DFT results

Within optB88-vdW, a Si_P center in LaPS (space group Pnma, #62) (substitution level 1/8) (remark: doubtful) is found to have a total magnetic moment per cell of 0.485 μ_B and a largest local magnetic moment (spin contribution) of 0.065 μ_B. A W_Si center in thortveitite-type In2Si2O7 (x_W = 25%) was studied in mTASK, where its total magnetic moment per cell equals 2 μ_B and its largest local magnetic moment (spin contribution) equals 1.584 μ_B. A Mn_Pb center (site 2 of 2) in Pb3O4 (space group Pbam, #55) (substitution level 1/12) was studied in SCAN (remark: doubtful: the moment doesn't fit the electron count, so bands are partly filled on this k-mesh), where its total magnetic moment per cell equals 3.554 μ_B and its largest local magnetic moment (spin contribution) equals 3.522 μ_B. A P_C center in spinel Rb2HgC4N4 (substitution level 1/16) was studied in LDA, where its total magnetic moment per cell equals 1.001 μ_B and its largest local magnetic moment (spin contribution) equals 0.262 μ_B. A Co_Pd center in Rb2PdCl4F2 (space group C2/m, #12) (substitution level 1/4) was studied in r2SCAN, where its total magnetic moment per cell equals 5 μ_B and its largest local magnetic moment (spin contribution) equals 3.193 μ_B. Within r²SCAN+D4, a neutral V_In center (next to 4 P) in In2NP (space group Pmm2, #25) (supercell of 24 atoms) (remark: doubtful) is found to have a total magnetic moment per cell of 0.222 μ_B and a largest local magnetic moment (spin contribution) of 0.034 μ_B. Within r²SCAN+rVV10, a neutral Pd_Mn center in MnPdO4 (space group C2/m, #12) (supercell of 36 atoms) (remark: not the ground state) is found to have a total magnetic moment per cell of 15 μ_B and a largest local magnetic moment (spin contribution) of 2.702 μ_B. A neutral V_F center in RbFeGaF6 (space group P312, #149) (supercell of 27 atoms) was studied in r2SCAN, where its total magnetic moment per cell equals 13 μ_B and its largest local magnetic moment (spin contribution) equals 3.758 μ_B. Within PBEsol, a neutral V_Sc center (site 1 of 5) in Y3Sc5N8 (space group Pm, #6) (supercell of 32 atoms) (remark: doubtful) is found to have a total magnetic moment per cell of 0.965 μ_B. Within optB88-vdW, a neutral V_Zn center (next to 4 S) in Mg2Zn3S4Se (space group Cm, #8) (supercell of 30 atoms) (remark: doubtful: the moment doesn't fit the electron count, so bands are partly filled on this k-mesh) is found to have a total magnetic moment per cell of 1.489 μ_B and a largest local magnetic moment (spin contribution) of 0.209 μ_B. A Ge_Ga center (site 2 of 2) in GaAl2P3 (space group P3m1, #156) (substitution level 1/8) was studied in r2SCAN (remark: doubtful: the moment doesn't fit the electron count, so bands are partly filled on this k-mesh), where its total magnetic moment per cell equals 0.556 μ_B and its largest local magnetic moment (spin contribution) equals 0.079 μ_B. Cr substituting for Cu in CuCNS (space group P63mc) (1 in 8) was studied in PBEsol, where its total magnetic moment per cell equals 5.002 μ_B and its largest local magnetic moment (spin contribution) equals 3.778 μ_B. Within r2SCAN, a Fe_Co center (site 3 of 4) in Ta3NbCo8 (space group P3m1, #156) (substitution level 1/24) (remark: doubtful) is found to have a total magnetic moment per cell of 39.25 μ_B. A neutral O_i center in La2ScFeO6 (space group P-1, #2) (supercell of 30 atoms) was studied in r2SCAN (remark: not the ground state), where its total magnetic moment per cell equals 15 μ_B and its largest local magnetic moment (spin contribution) equals 4.100 μ_B. Within r2SCAN, a neutral F vacancy in NaAlPO4F (space group C2/c) (48-atom cell) is found to have a total magnetic moment per cell of 1 μ_B and a largest local magnetic moment (spin contribution) of 0.050 μ_B. Within r2SCAN, a neutral Al_i center in Ga2Al3BAs6 (space group Cm, #8) (supercell of 72 atoms) is found to have a total magnetic moment per cell of 1 μ_B and a largest local magnetic moment (spin contribution) of 0.089 μ_B. Titanium-site vanadium in SnTiO3 (space group P-1, #2) (substitution level 1/6) was studied in r2SCAN, where its total magnetic moment per cell equals 1 μ_B and its largest local magnetic moment (spin contribution) equals 0.807 μ_B. Within WC, a Ti_Al center in chalcopyrite CuAlTe2 (substitution level 1/8) is found to have a total magnetic moment per cell of 1 μ_B and a largest local magnetic moment (spin contribution) of 1.077 μ_B. A neutral V_Br center in FrNiBr3 (space group P63/mmc, #194) (supercell of 30 atoms) was studied in PBEsol, where its total magnetic moment per cell equals 11 μ_B and its largest local magnetic moment (spin contribution) equals 1.369 μ_B. Within PBEsol, a N_O center (site 1 of 9) in US2O9 (space group P-1, #2) (substitution level 1/18) is found to have a total magnetic moment per cell of 1 μ_B and a largest local magnetic moment (spin contribution) of 0.394 μ_B. Within PBEsol, hafnium-site vanadium in GeHfO3 (space group R3m, #160) (substitution level 1/9) is found to have a total magnetic moment per cell of 1 μ_B and a largest local magnetic moment (spin contribution) of 0.783 μ_B. A Ge_Au center (site 1 of 2) in KAuCl4 (space group P21/c, #14) (substitution level 1/4) was studied in LDA, where its total magnetic moment per cell equals 1.002 μ_B and its largest local magnetic moment (spin contribution) equals 0.394 μ_B. Within AM05, Ir substituting for Ag in AgCu2PS4 (space group Pmn21) (1 in 4) is found to have a total magnetic moment per cell of 1.988 μ_B and a largest local magnetic moment (spin contribution) of 0.853 μ_B. Within PBEsol, Bi substituting for S (site 2 of 3) in Pb6S5Te (space group P-3m1) (1 in 15) (remark: doubtful: the moment doesn't fit the electron count, so bands are partly filled on this k-mesh) is found to have a total magnetic moment per cell of 0.778 μ_B and a largest local magnetic moment (spin contribution) of 0.128 μ_B.